Within PET-OMat-S (machine-learned potential), RhIn2 (space group Fmmm) is found to have a formation enthalpy of -0.3 eV/atom.

double perovskite Ba$_2$LuRuO$_6$ (started as P-1) was studied in HSE12 (remark: not the ground state; doubtful: it includes the strain energy of another functional's geometry), where its ΔE (vs. Fm$\bar{3}$m phase) equals 0.01 meV atom⁻¹.

Within HSE06, AuAl (space group P2$_1$/m) is found to have a theoretical E$_{gap}$ of 0.0 eV. Experimentally, it has a band gap of 0 eV (monoclinic B31, metallic, no gap).

Within WC, HfZrO$_2$Se$_2$ (space group Pmm2) (at 10 GPa) is found to have a theoretical E$_g$^dir of 0.706 eV.

Within r2SCAN, NbAu$_5$ (space group Cmmm) (+1% biaxial strain in the (001) plane) is found to have a volume per atom of 18 Å3/atom.

Within PBEsol, Ti$_2$Au$_2$AlIn (space group P$\bar{4}$m2) is found to have a wavenumber of the lowest-lying optical phonon at the Brillouin zone centre (negative if imaginary) of 89.68 1/cm.

germanium ditelluride (GeTe$_2$) (space group I4/mcm) was studied in HSE06, where its theoretical E$_{gap}$ equals 0.0 eV. In experiments on GeTe2 (phase not stated), the optical gap is 0.81 eV (film, annealed at 120 °C, partly crystallised, Tauc plot).

Within r2SCAN, MnFeRhGe (space group F$\bar{4}$3m) (-2.4% biaxial strain in the (111) plane) is found to have a N(E) within ~0.2 eV of E$_F$ of 0.597 states/eV per atom, an average Fermi velocity of 2.102 10⁵ m/s, a spin polarization near E$_F$ of 71.38 %, a maximum atom-resolved spin moment of 3.301 μ_B, an element-resolved orbital moment for the most magnetic element of 0.026 μ_B and an E$_{strain}$ of 18.43 meV atom⁻¹.